| Formula | Space group | Method | Result |
|---|---|---|---|
| rhombohedral BaSeSO6 | No. 146 | DFT (LDA) | direction-averaged hole mass mh (harmonic mean) 1.974 mₑ; largest normal-mode wavenumber at the simulation cell's Brillouin-zone center 1229 1/cm; formation energy referenced to the R3 phases of BaS2O6 and BaSe2O6 6.042 meV per atom |
| tetragonal Ga2BaGe2 | No. 139 | DFT-PBEsol | lowest zone-centre optic mode frequency (negative when imaginary) 73.24 1/cm; phonon-limited basal-plane resistivity at 300 K 37.15 μΩ cm; ρph(300 K) along c 70.29 μΩ cm; e-ph coupling constant 1.260; electron mean free path λ (300 K) 3.853 nm |